Calculated properties

[DFT (PBEsol)] Cd3MgCo2O6 (P31m) (remark: not the ground state): electronic DOS in a window of about ±0.4 eV centered on the Fermi energy = 0.447 states/eV per atom, spin polarization P close to the Fermi level = -90.67 %, maximum atom-resolved spin moment = 2.320 Bohr magnetons
[PBE+D3(BJ)] ordered PtS₀.₂₅Se₀.₇₅Te (P3m1), -1% uniaxial strain along [0001]: electronic DOS in a window of about ±0.4 eV centered on the Fermi energy = 0.344 states/eV per atom
[DFT (PBE)] hafnium zirconium oxide (HfZr₅O₆) (P6̄), on the lattice of HfTi5O6: electronic DOS in a window of about ±0.4 eV centered on the Fermi energy = 0.074 states/eV per atom
[r2SCAN meta-GGA] Zr3NbO8 (P4/mmm), at 4.5 GPa (remark: doubtful): electronic DOS in a window of about ±0.4 eV centered on the Fermi energy = 0.271 states/eV per atom
[SCAN] intermetallic Fe₈CuNi₃ (P3̄m1), at 4 GPa: electronic DOS in a window of about ±0.4 eV centered on the Fermi energy = 0.787 states/eV per atom, spin polarization P close to the Fermi level = -65.78 %, maximum atom-resolved spin moment = 2.731 Bohr magnetons
[DFT (PBEsol)] L11 CoPt (R3̄m), no spin: electronic DOS in a window of about ±0.4 eV centered on the Fermi energy = 2.141 states/eV per atom, ΔE vs. the FM-initialized calculation = 326.4 meV per Co atom
[r2SCAN meta-GGA] barium strontium lead oxide (BaSr₂Pb₃O₉) (P3̄m1) (remark: doubtful): electronic DOS in a window of about ±0.4 eV centered on the Fermi energy = 0.089 states/eV per atom
[rSCAN] Ta2Se3Te (P3m1): electronic DOS in a window of about ±0.4 eV centered on the Fermi energy = 0.546 states/eV per atom